V2TaNbO8 (Pm) | r2SCAN+rVV10 (remark: doubtful: it includes the strain energy of another functional's geometry) | E_mix (ref. VNbO4 and VTaO4, both Pmn21) -5.695 meV/atom